| Formula | Space group | Theory | Mean density of states in a window of roughly ±0.2 eV centred on E_F [states/eV per atom] | VRH shear modulus G [GPa] | Young's modulus E in the Hill approximation [GPa] | Hill-averaged Poisson ratio | Polycrystalline longitudinal sound velocity [km s⁻¹] | v_t (polycrystal) [km s⁻¹] |
|---|---|---|---|---|---|---|---|---|
| Ru₂Ni₂LaBaGe₄ | C222 | PBEsol | 0.614 | 52.90 | 133.6 | 0.263 | 4.546 | 2.578 |